Calculations on CS2 in Cmce with rVV10 yield a calculated minimum direct band gap of 2.668 eV.
With SCAN, we obtain for cubic RhGe2 in Fm-3m, cubic a density of states within about 0.2 eV of the Fermi energy of 0.368 states/eV per atom and an average band velocity magnitude at EF of 7.903 10⁵ m/s.
Calculations on orthorhombic InAl2NSb2 in Imm2, orthorhombic with r²SCAN yield a density of states within about 0.2 eV of the Fermi energy of 0.057 states/eV per atom.
With LDA, we obtain for tetragonal HfNi2Si2 in I4/mmm, tetragonal (under an applied pressure of 15 GPa) a volume of 12.1 Å3/atom.
With PET-MAD-S 1.6 (machine-learned potential), we obtain for rhombohedral Sr2PtPd3 in R-3m, rhombohedral a formation energy per atom of -0.75 eV/atom.
With SOGGA11, we obtain for orthorhombic ZnGeN2 in Pna21 (+2.25% biaxial strain in the (001) plane, other dimensions held) an E_strain of 13.88 meV/atom and a direction-averaged in-plane stress σip (positive for tension) of 8.750 GPa.
Calculations on hexagonal Zr3RhGa3Ge2 in P-62m, hexagonal with r2SCAN+SOC yield a density of states within about 0.2 eV of the Fermi energy of 0.690 states/eV per atom.
Calculations on orthorhombic Ca2Rh2Hg in Immm, orthorhombic with BLYP yield a density of states within about 0.2 eV of the Fermi energy of 0.666 states/eV per atom.
Calculations on trigonal NaSrTlCl6 in P312, trigonal with PBEsol yield a bulk modulus K of 17 GPa.
Calculations on orthorhombic Mg3Rh2Ir in Cmmm, orthorhombic with r²SCAN yield a volume of 14.8 Å3/atom.
Calculations on In4AlP5 in Imm2 with r²SCAN yield a theoretical density of 4.329 g/cc, an average nearest-neighbor distance of 2.480 Å, a lattice parameter a of 4.110 Å, a lattice parameter b of 20.58 Å, a c of 5.815 Å and an average distance between In and its 4 nearest neighbours of 2.551 Å.
With PBEsol, we obtain for CuHg2AlS4 in I-4 a formation energy per atom of -0.50 eV/atom.
Calculations on Lu2ScInO in P4/mmm with MACE-MPA-0 (machine-learned potential) yield a volume of 20.0 Å3/atom.
With PBEsol+D3(BJ), we obtain for tetragonal Ba2BeN2 in I4/mmm, tetragonal (+0.75% uniaxial strain parallel to [100]) a volume of 19.2 Å3/atom.
Calculations on orthorhombic Si4C3Ge in Pmm2, orthorhombic (under an applied pressure of 12 GPa) with HSE06 yield a wavenumber of the lowest-lying optical phonon at the Brillouin zone centre (negative if imaginary) of 146.0 1/cm.
Calculations on monoclinic Rb2AgTlI4 in P2/m, monoclinic with LDA yield a formation energy per atom of -1.13 eV/atom.
Calculations on orthorhombic BeHg4STe4 in Imm2, orthorhombic with r²SCAN yield a theoretical density of 7.355 g/cc, an average nearest-neighbor distance of 2.673 Å, a lattice parameter a of 4.357 Å, a lattice parameter b of 4.415 Å, a c of 31.78 Å and a mean bond length between the Be site and its 4 nearest neighbours of 2.437 Å.
With PBEsol, we obtain for monoclinic HfZr2PtS8 in C2/m, monoclinic a mean bond length between the Zr site and its 6 nearest neighbours of 2.551 Å.
Calculations on tetragonal InNi2Sn in P4/mmm, tetragonal with PBEsol yield a formation energy per atom of -0.10 eV/atom.
With MS-PBEl, we obtain for hexagonal iron monoboride in P-6m2, hexagonal ((11-20)-plane biaxial strain: +1.5%) a density of states within about 0.2 eV of the Fermi energy of 0.417 states/eV per atom, an average band velocity magnitude at EF of 3.789 10⁵ m/s, an E_strain of 6.866 meV/atom and a direction-averaged in-plane stress σip (positive for tension) of 9.144 GPa.
Calculations on hexagonal Ti3Ir2Ge3 in P-62m, hexagonal with PBEsol+DMFT yield a largest screened d-shell local moment in the paramagnetic phase of 0.179 μB, a maximum short-time (τ = 0) d-shell moment of 1.601 μB and a quasiparticle mass enhancement of 1.149.
Calculations on orthorhombic Sn2Pb2CGe3 in Pmm2, orthorhombic with LDA yield a bulk modulus K of 62 GPa.
With PBEsol, we obtain for PdNi2InSb in P3m1 (at 7.5 GPa) a wavenumber of the lowest-lying optical phonon at the Brillouin zone centre (negative if imaginary) of 95.53 1/cm.
Calculations on cubic MgLu2Zn in Fm-3m, cubic with HISS yield a density of states within about 0.2 eV of the Fermi energy of 0.572 states/eV per atom, an average band velocity magnitude at EF of 4.790 10⁵ m/s, a VRH shear modulus G of 37.49 GPa, an E_Hill of 91.65 GPa, an elastic stiffness coefficient c11 of 81.78 GPa and an elastic stiffness coefficient c12 of 41.61 GPa.
Calculations on trigonal Si2GeSn in P3m1, trigonal (under an applied pressure of 1 GPa) with OFR2 yield a density of states within about 0.2 eV of the Fermi energy of 0.102 states/eV per atom.
With rVV10, we obtain for hexagonal HgP2 in P63/mmc, hexagonal (under an applied pressure of 2 GPa) a wavenumber of the lowest-lying optical phonon at the Brillouin zone centre (negative if imaginary) of 17.14 1/cm.
Calculations on orthorhombic tungsten(VI) dichloride dioxide in Pmc21, orthorhombic ((100)-plane biaxial strain: -2%) with rVV10 yield an E_strain of 9.716 meV/atom and a direction-averaged in-plane stress σip (positive for tension) of -3.554 GPa.
Calculations on hexagonal Sc3Al4Ge2 in P-62m, hexagonal with PBEsol (remark: without LO-TO splitting) yield a highest optical phonon frequency at Γ of 363 1/cm.
Calculations on monoclinic CaTi2Se5 in C2, monoclinic with PBEsol yield a volume of 23.6 Å3/atom.
Calculations on rhombohedral Ni4Au in R-3m, rhombohedral (under an applied pressure of 6 GPa) with MS1 yield a calculated band gap of 0.00 eV.
Calculations on orthorhombic HfSnO4 in Cmmm, orthorhombic ((001)-plane biaxial strain: +0.5%) with SevenNet-0 (machine-learned potential) yield an E_strain of 0.584 meV/atom and a direction-averaged in-plane stress σip (positive for tension) of 1.463 GPa.
Calculations on orthorhombic LaRhPdAu in Pmmm, orthorhombic with PBEsol+SOC yield a density of states within about 0.2 eV of the Fermi energy of 0.453 states/eV per atom and an average band velocity magnitude at EF of 4.723 10⁵ m/s.